DFT results

dissociation of adsorbed CH₃CH₂I into adsorbed CH₂CH₂I and H on the Rh(111) surface precovered with 1.9 MeCp ligands per nm², 1.57 nm² of surface per periodic cell by harmonic transition-state theory on r2SCAN+rVV10//rev-vdW-DF2 (remark: the same calculation in rev-vdW-DF2 missed its lab check on clean surfaces' barriers; any barrier to entering the layer is left out; only an estimate, as no saddle converged; the slab's lower magnetic state isn't used; may be too fast, as any rise to the separated fragments isn't counted; a reactant or product has no intact minimum; further bonds break past the saddle) -> log₁₀ of the reaction probability per gas-surface collision at 300 °C, without blocking by the layer 0.0